Computed values

Crystal	Case	Functional	Remark	Result
an isolated pair of neutral Rb and Mo atoms	lowest electronic state found, relative to the separate atoms	scalar-relativistic Hartree-Fock	not checked against measurements	V(r = 0.8 Å) 488.4 eV; V(r = 0.9 Å) 316.1 eV; V(r = 1 Å) 207.5 eV; V(r = 1.1 Å) 137.5 eV; V(r = 1.2 Å) 92.51 eV; V(r = 1.3 Å) 63.19 eV
isolated neutral Zn–Pd atom pair	lowest electronic state found, relative to the separate atoms	scalar-relativistic PBE0	not checked against measurements	V(r = 1.3 Å) 37.16 eV; V(r = 1.4 Å) 22.87 eV; V(r = 1.5 Å) 13.76 eV; V(r = 1.6 Å) 7.960 eV; V(r = 1.8 Å) 1.961 eV; V(r = 2 Å) -0.318 eV
isolated neutral V–Sr atom pair	lowest electronic state found, relative to the separate atoms	scalar-relativistic Hartree-Fock	not checked against measurements	V(r = 0.6 Å) 863.5 eV; V(r = 0.7 Å) 523.2 eV; V(r = 0.8 Å) 322.4 eV; V(r = 0.9 Å) 202.6 eV; V(r = 1 Å) 131.5 eV; V(r = 1.1 Å) 87.17 eV
an isolated pair of neutral Pd and Ag atoms	lowest electronic state found, relative to the separate atoms	scalar-relativistic Hartree-Fock	not checked against measurements	V(r = 1.4 Å) 43.56 eV; V(r = 1.5 Å) 28.92 eV; V(r = 1.6 Å) 18.86 eV; V(r = 1.8 Å) 7.854 eV; V(r = 2 Å) 2.996 eV; V(r = 2.2 Å) 0.849 eV
isolated neutral C–La atom pair	lowest electronic state found, relative to the separate atoms	scalar-relativistic CCSD(T)	not checked against measurements	V(r = 0.15 Å) 10998.6 eV; V(r = 0.2 Å) 6305.2 eV; V(r = 0.25 Å) 3885.4 eV; V(r = 0.35 Å) 1779.6 eV; V(r = 0.4 Å) 1280.4 eV; V(r = 0.45 Å) 935.8 eV
an isolated pair of neutral Mn and Se atoms	lowest electronic state found, relative to the separate atoms	scalar-relativistic MP2	not checked against measurements	V(r = 0.4 Å) 2715.3 eV; V(r = 0.45 Å) 1891.4 eV; V(r = 0.5 Å) 1362.0 eV; V(r = 0.6 Å) 769.0 eV; V(r = 0.7 Å) 461.5 eV; V(r = 0.8 Å) 281.2 eV
isolated neutral He–O atom pair	lowest electronic state found, relative to the separate atoms	scalar-relativistic MP2	not checked against measurements	V(r = 0.25 Å) 274.9 eV; V(r = 0.3 Å) 178.2 eV; V(r = 0.35 Å) 117.7 eV; V(r = 0.4 Å) 78.73 eV; V(r = 0.45 Å) 53.17 eV; V(r = 0.5 Å) 36.20 eV
isolated neutral Fe–Ba atom pair	lowest electronic state found, relative to the separate atoms	scalar-relativistic MP2	not checked against measurements; far from CCSD(T), as second order isn't enough	V(r = 1.3 Å) 30.57 eV; V(r = 1.4 Å) 16.29 eV; V(r = 1.5 Å) 6.866 eV; V(r = 1.6 Å) 1.050 eV; V(r = 1.8 Å) -0.396 eV
an isolated pair of neutral K and Os atoms	lowest electronic state found, relative to the separate atoms	scalar-relativistic ωB97M-V	not checked against measurements	V(r = 0.7 Å) 629.3 eV; V(r = 0.8 Å) 374.8 eV; V(r = 0.9 Å) 227.5 eV
free pair of neutral chlorine atoms	lowest electronic state found, relative to the separate atoms	scalar-relativistic MP2	not checked against measurements	V(r = 0.35 Å) 1822.6 eV; V(r = 0.4 Å) 1290.7 eV; V(r = 0.45 Å) 939.1 eV; V(r = 0.5 Å) 703.6 eV; V(r = 0.6 Å) 426.7 eV; V(r = 0.7 Å) 279.5 eV
isolated neutral Ne–Ni atom pair	lowest electronic state found, relative to the separate atoms	scalar-relativistic r²SCAN	not checked against measurements	V(r = 1 Å) 40.46 eV; V(r = 1.1 Å) 24.08 eV; V(r = 1.2 Å) 14.28 eV; V(r = 1.3 Å) 8.541 eV; V(r = 1.4 Å) 5.236 eV; V(r = 1.5 Å) 3.299 eV
isolated neutral Nb–Ru atom pair	lowest electronic state found, relative to the separate atoms	scalar-relativistic Hartree-Fock	not checked against measurements	V(r = 0.7 Å) 883.7 eV; V(r = 0.8 Å) 525.9 eV; V(r = 0.9 Å) 308.4 eV; V(r = 1 Å) 182.3 eV; V(r = 1.1 Å) 109.0 eV; V(r = 1.2 Å) 65.19 eV